DFT results

According to r²SCAN+rVV10, a surface Al atom (bonded to 9 Al, and to C of the adsorbate; 0.1 Å above the adsorbate-free surface's top heavy atom; one of 3 alike) beside reacted CF2 (split into CF (on Al) and F (on Al)) on bare Al(111) (coverage 0.91 per nm²) (remark: other products may be lower) has a minimum Al–Al bond length of 2.73 Å, a largest bonded Al–Al distance of 2.97 Å and an Al(surface)-C(adsorbate) bond distance of 2.01 Å.
According to scalar-relativistic CCSD(T), an isolated neutral Na–Bi atom pair (zero of energy at infinitely separated atoms, lowest electronic state obtained) (remark: not checked against measurements) has a pair interaction energy at an interatomic distance of 0.35 Å of 3799.8 eV, a pair interaction energy at an interatomic distance of 0.4 Å of 2667.7 eV, a pair interaction energy at an interatomic distance of 0.45 Å of 1916.2 eV, a pair interaction energy at an interatomic distance of 0.5 Å of 1399.4 eV, a pair interaction energy at an interatomic distance of 0.6 Å of 785.8 eV and a pair interaction energy at an interatomic distance of 0.7 Å of 471.9 eV.
According to r²SCAN+rVV10, Ta6 cluster adsorbed on clean GaN(10-10) (lowest-energy geometry found, no chemical reaction with the support) (remark: this method missed its lab check; a larger cell may hold a lower, longer shape; rests on an intact structure that is metastable against reacting with the surface; the flat form isn't level) has an island binding energy per atom with respect to well-separated adatoms (> 0 if bound) of 0.41 eV, a dissociation energy for loss of one atom as an isolated adatom of 0.53 eV, an energy per atom relative to the bulk metal of 1.78 eV, a binding energy per atom relative to free atoms (positive = bound) of 6.53 eV, an E_4 + E_2 − EN (adsorbed clusters, N the total number of atoms) of 1.54 eV and an E_3 + E_3 − EN (adsorbed clusters, N the total number of atoms) of 2.00 eV.
At the transition-state theory on optB88-vdW//r²SCAN+rVV10 level, the reaction MoF5* + H2 → MoHF4* + HF on a-Ta2O5 (4.7 OH/nm²) bearing O-MoF5* from O-H* + MoF6 → O-MoF5* + HF (cell footprint 1.27 nm², gas pressure set to 10 Pa) (remark: not checked against measurements; a lower path may exist; one patch of a glass that a learned potential made; the precursor's own reaction is doubtful; the slab has a lower form) shows a log10 of the net rate per site in s⁻¹ at 150 °C, ignoring competing reactions of -15.3, a log10 of the net rate per site in s⁻¹ at 250 °C, ignoring competing reactions of -12.0, a log10 of the net rate per site in s⁻¹ at 350 °C, ignoring competing reactions of -9.8 and a log10 of the net rate per site in s⁻¹ at 450 °C, ignoring competing reactions of -8.1.
According to RPBE//rev-vdW-DF2, the reaction 2 NiAl(s) + AlH(CH3)2(g) → Ni2Al3(s) + 1/4 C(s) + 7/4 CH4(g) (remark: this method missed its lab check, putting depositions too far uphill) has an electronic energy of reaction of -1.93 eV, a Gibbs free energy change at 200 °C for gaseous reactants and products each at 1 bar of -1.87 eV, a Gibbs free energy change at 300 °C for gaseous reactants and products each at 1 bar of -1.88 eV and a Gibbs free energy change at 400 °C for gaseous reactants and products each at 1 bar of -1.88 eV.
According to LDA, Mn solutes at the symmetric Σ11 (113)[1-10] tilt boundary in fcc Ir (solute in place of Ir, solute density per area 8.16 nm⁻²) has a magnetic moment at the Mn solute site of 2.28 Bohr magnetons.
At the PBEsol level, wurtzite ZnO with 50% Mg on the cation sublattice ((0001) film, εxx = εyy = +1%, single SQS cell (Zn24Mg24O48)) (remark: not checked against measurements) shows an electromechanical coupling coefficient k_t² of 19.8 %.
According to CCSD(T)//ωB97X-D3(BJ), the Si(NCO)2⁻ + NCO channel of dissociative attachment to Si(NCO)3 in the gas phase (remark: not checked against measurements) has an Eth (thermochemical, 0 K) of 1.98 eV.
According to r2SCAN, AlN (P6_3mc) (hexagonal wurtzite, shear plane (10-10), shear direction [0001], cell otherwise free to deform) has a strain along the plane normal under 1.4% shear of 0.0 %, a strain along the plane normal under 3.5% shear of -0.1 %, a strain along the plane normal under 7% shear of -0.3 %, a strain along the plane normal under 10.5% shear of -0.6 %, a strain along the plane normal under 14% shear of -1.1 % and a strain along the plane normal under 17.5% shear of -1.7 %.
According to PBEsol, interstitial Co in diamond cubic Si (Fd-3m) (in the lowest form on its migration path) (remark: a rival form or path lies close; the same calculation in r2SCAN missed its lab check) has a lowest principal elastic dipole moment at charge 0 (positive sign: defect expands the lattice) of -2.0 eV, a middle principal value of the elastic dipole tensor Pij at q = 0 (positive = expands the crystal) of -0.9 eV and a largest eigenvalue of the defect force-dipole tensor at charge 0 (positive when the defect expands the lattice) of -0.9 eV.
According to r²SCAN with HSE06 band edges, P(Hf) in monoclinic HfO2 (P2_1/c) (remark: this method missed its lab check on levels) has a ZPL energy for electron capture by the 0 charge state of 3.00 eV, a relaxation energy E_rel (electron capture, initial charge 0) of 1.42 eV, an average phonon energy for electron capture in charge state 0 of 88 meV, a S (Huang–Rhys, lower bound) for e⁻ capture at q = 0 of 16.2, a classical ΔEb for nonradiative electron capture at charge 0 of 0.44 eV and a PL band width W(300 K) for electron capture by the 0 state of 0.86 eV.
According to CCSD(T)//PBE0-D3(BJ), the gas-phase reaction CdEt2 → CdHEt + C2H4 (remark: not checked against measurements) has a one-step activation enthalpy at 298 K of 213.3 kJ/mol.
According to r2SCAN, the exchange of a host Ni atom with a neighboring Ni vacancy in Ni3Si (Pm-3m) (jump vector (0.5, 0, 0.5) in fractional coordinates, jump length 2.45 Å) (remark: not checked against measurements; not relaxed in its magnetic state) has a migration barrier of 1.14 eV.
At the r²SCAN+rVV10 level, monoclinic (P21/c) ZrO2 with Mg on 3.12% of the cation sites and Ta on 6.25% of the cation sites (stress-free, one quasi-random Zr29Ta2MgO64 cell) shows a cell angle beta of 99.1 ° and a crystal volume per cation-sublattice site of 34.73 Å^3.
According to rev-vdW-DF2, the NH2N adsorbate on the N/Ti-terminated TiN(100) facet has a shortest interfacial N–Ti bond, adsorbate N to surface Ti of 1.79 Å, an intra-adsorbate N–N bond length of 1.43 Å and a N–H bond length in the adsorbate of 1.03 Å.
According to CCSD(T) with measured sublimation enthalpies and rev-vdW-DF2's formation energy of the solid, the reaction Al(CH3CH(CH2)CH3)3(g) + Rh(CH2CHCH2)3(g) → RhAl(s) + 3 CH3C(CH2)CH3(g) + 3 CH2CCH2(g) + 3 H2(g) has an enthalpy change of the reaction at 298 K of 3.14 eV.
According to PBE0-D3(BJ)//ωB97X-D3(BJ), the gas-phase reaction e + Sn(CF3) → CF3⁺ + Sn + 2e (remark: not checked against measurements; an atom's spin-orbit lowering may be too small) has an Eth (thermochemical, 0 K) of 11.27 eV.
At the HSE06 on r²SCAN+rVV10 geometries level, layered hexagonal (held flat) Al0.67Sc0.33N with Ti on 2.08% of the cation sites and C on 2.08% of the anion sites (stress-free, one quasi-random Al31Sc16TiCN47 cell) (remark: not checked against measurements) shows an energy referenced to the wurtzite polymorph of 69.9 meV per formula unit.
According to rev-vdW-DF2, OH adsorbed on Mo(321) (1.11 nm² of surface per periodic cell) has a Φ(θ = 7.2 nm⁻²) of 3.27 eV, an average Bader charge per adsorbate at a coverage of 7.2 nm⁻² of -0.61 e, a Φ(θ = 9.0 nm⁻²) of 2.89 eV, an average Bader charge per adsorbate at a coverage of 9.0 nm⁻² of -0.62 e, a Φ(θ = 10.8 nm⁻²) of 2.55 eV and an average Bader charge per adsorbate at a coverage of 10.8 nm⁻² of -0.62 e.
At the r²SCAN+rVV10 level, wurtzite GaN with 16.7% B on the cation sublattice ((0001) film biaxially strained by -3%, one Ga40B8N48 SQS, P reversal in 48 f.u., lowest path found, path unconstrained) (remark: not checked against measurements) shows a ferroelectric switching energy barrier of 118.8 meV per formula unit.
At the ωB97M-V//ωB97X-D3(BJ) level, gaseous Ti(NCO)4 (name: tetrakis(isocyanato)titanium) shows a N 2p character of the orbital vacated on vertical ionization of 63 %, an O 2p character of the orbital vacated on vertical ionization of 32 % and a √⟨r²⟩ of the orbital emptied upon vertical ionization of 2.9 Å.
At the HSE06 level, interstitial F in Cu2O (Pn-3m) (remark: a lower state may be missing; spin-orbit coupling matters here, and is left out; this method missed its lab check) shows a (0/1-) level relative to the valence band maximum of 0.82 eV and a (0/1-) level's depth below the conduction band minimum of 1.22 eV.
According to r²SCAN + SOC, L12 ScIr3 (Pm-3m) (remark: not checked against measurements) has a squared Drude plasma energy of 31.0 eV².
At the r²SCAN+rVV10//rev-vdW-DF2 level, the reaction Rh(hfac)(CO)2* → Rh(CF3C(O)CC(CF3)O)(CO)2* + H* on Rh(111) (hfac: hexafluoroacetylacetonate) (remark: the same calculation in rev-vdW-DF2 missed its lab check; the slab's lower magnetic state isn't used) shows an energy barrier for the surface reaction from the adsorbed initial state of 1.48 eV and an ETS − E(gas-phase reactant) of -2.78 eV.